{"formula": "bare anatase TiO2(101)", "case": "ordered monolayer of the phosphonic acid C8H19O3P (R-PO(OH)2 → RPO3H* + H*, R = octyl, H* on a surface anion), 3.45 molecules per nm², 2 per cell", "xc": "optB88-vdW on rev-vdW-DF2 geometries", "remark": "this kind of calculation missed its lab check; such changes were mostly too negative", "vacuum level shift ΔE_vac on coating, excluding band bending [eV]": -1.39}
{"formula": "clean Ru(0001)", "case": "ordered monolayer of the phosphonic acid C2H7O3P (R-PO(OH)2 → RPO3H* + ½ H2, R = ethyl), molecular coverage 4.54 nm⁻², 2 per periodic cell", "xc": "BEEF-vdW on rev-vdW-DF2 geometries", "remark": "this kind of calculation missed its lab check; such changes were mostly too negative", "ΔΦ [eV]": -2.51}
{"formula": "clean Co(0001)", "case": "ordered monolayer of the alcohol C8H18O (R-OH → RO* + ½ H2, R = octyl), molecular coverage 5.44 nm⁻², 2 per periodic cell", "xc": "optB88-vdW on rev-vdW-DF2 geometries", "remark": "this kind of calculation missed its lab check; such changes were mostly too negative; noisy by about 0.05 eV", "ΔΦ [eV]": -2.03}
{"formula": "(-111) face of bare monoclinic HfO2", "case": "ordered monolayer of the thiol C12H26S (R-SH → RS* + H*, R = dodecyl, H* on a surface anion), molecular coverage 2.29 nm⁻², 1 per periodic cell", "xc": "rev-vdW-DF2", "remark": "this kind of calculation missed its lab check; such changes were mostly too negative", "vacuum level shift ΔE_vac on coating, excluding band bending [eV]": -0.84}